Mg4PI5 (space group P-62m, no. 189) | PET-OMAD-S (machine-learned potential) | lowest optical phonon frequency at Γ (imaginary shown as negative) -92.00 cm-1
PtSiCSn (space group R3m, no. 160) | optB88-vdW | lowest optical phonon frequency at Γ (imaginary shown as negative) 78.55 cm-1
calomel (dimercury dichloride) | PBEsol+D3(BJ) (remark: doubtful: it relaxed to a cell whose proportions differ from the given one's by over 8%) | lowest optical phonon frequency at Γ (imaginary shown as negative) 29.10 cm-1
TlGaPAs (space group Pmm2, no. 25) | DFT-PBE | lowest optical phonon frequency at Γ (imaginary shown as negative) 46.96 cm-1
ordered Sc0.5Al0.5N (space group R-3m, no. 166), uniaxial [11-20] strain of +2% | DFT-PBEsol | lowest optical phonon frequency at Γ (imaginary shown as negative) 204.3 cm-1
ordered Ga0.2Sc0.6Al0.2N (space group Cm, no. 8) | PET-OMAD-S (machine-learned potential) | lowest optical phonon frequency at Γ (imaginary shown as negative) 130.1 cm-1
Sn2ZnO3 (space group P4/nmm) | PBE+D3(BJ) | lowest optical phonon frequency at Γ (imaginary shown as negative) -120.0 cm-1
SnSiGe2 (space group P-4m2), -3% uniaxial strain along [100], other dimensions held | DFT (LDA) | lowest optical phonon frequency at Γ (imaginary shown as negative) 56.70 cm-1
CrSeO4 (space group C2/c, no. 15) | SevenNet-l3i5 (machine-learned potential) | lowest optical phonon frequency at Γ (imaginary shown as negative) 83.11 cm-1
SnHgS2 (space group R3m) | r2SCAN+rVV10 | lowest optical phonon frequency at Γ (imaginary shown as negative) 20.63 cm-1
CuGaS2 (space group P3m1) | MACE-MPA-0 (machine-learned potential) | lowest optical phonon frequency at Γ (imaginary shown as negative) 67.00 cm-1
Sc3YAl2N6 (space group Pmm2, no. 25) | MACE-MPA-0 (machine-learned potential) | lowest optical phonon frequency at Γ (imaginary shown as negative) -196.6 cm-1